First-principles data

With PBEsol ΔSCF on r²SCAN+rVV10 geometries, we obtain for an O atom (in ClH2OSi; bonded to H and Si; accepting an H bond from O, donating an H bond to O) of the adsorbed product of the step O-SiHCl2* + H2O → O-SiHCl(OH)* + HCl (earlier: SiHCl3 binds at O-H and loses Cl as HCl) on OH-terminated α-cristobalite SiO2(101) bearing 4.9 single Si–OH groups per square nanometer (0.61 nm⁻² coverage) (remark: its lab check passed, but had no case like this; the product may have lower forms) an O 1s core-electron binding energy (CEBE) from the adsorbate-free substrate's vacuum level on a scale anchored to one measured line of 538.44 eV and a ΔEB(O 1s) relative to the substrate line of 0.49 eV.